Simulation summary

formula & case & theory & remark & number of free carriers per dopant in the host's bands \\
\hline
GaN:Sb (P6₃mc) with [Sb] = 6.1×10²⁰ cm⁻³ (1.39% of N sites) & periodic dopants in the neutral charge state, lattice vectors of the r2SCAN-relaxed undoped host, spin-orbit effects omitted & TASK on r2SCAN geometries & not checked against measurements & 0.00 \\
InP (F-43m) with B replacing 3.12% of the In atoms (6.1×10²⁰ cm⁻³) & ordered neutral dopants, r2SCAN+rVV10 lattice parameters of the pristine host, spin-orbit coupling neglected & TASK on r2SCAN geometries & not checked against measurements & 0.00 \\
HfS$_{2}$ (P-3m1) with 1.04% As substitution for S (3.1×10²⁰ cm⁻³) & layered bulk, periodic dopants (q = 0), undoped r2SCAN+rVV10 cell, w/o SOC & LAK on r2SCAN+rVV10 geometries & not checked against measurements; one dopant per cell can't show mixed charge states & 0.00 \\
ZnO (P63mc) with Pb on 2.78% of the Zn sites (1.2×10²¹ cm⁻³) & periodic array of neutral dopants, at the undoped r2SCAN lattice, no spin-orbit coupling & TASK on r2SCAN geometries & not checked against measurements; one dopant per cell can't show mixed charge states & 0.00 \\